With PBEsol, we obtain for zirconium at the hafnium position in monoclinic hafnium dioxide (charge state q = 0) an interatomic distance r(Zr–O) to the 7th closest O atom of 2.24 Å and a Zr–O stretching force constant for the 7th nearest O atom of 0.4 eV/Å².
With HSE06, we obtain for Zr on Mg's site in MgO (Fm-3m) (charge +2) a radial distance R of the 6 nearest O atoms from Zr of 2.08 Å and a Zr–O stretching force constant for the 6 nearest O neighbors of 6.8 eV/Å².
With r2SCAN, we obtain for zirconium at the gallium position in ZnInGaO$_{4}$ (IGZO) (R3m, no. 160) (ordered cell, defect charge +1) a radial distance R of the 3 nearest O atoms from Zr of 2.00 Å, a Zr–O stretching force constant for the 3 nearest O neighbors of 13.9 eV/Å², a zirconium–oxygen separation for the 4th to 5th closest neighbouring oxygen atoms of 2.07 Å and a k$_{stretch}$(Zr–O) for the 4th–5th nearest O of 7.5 eV/Å².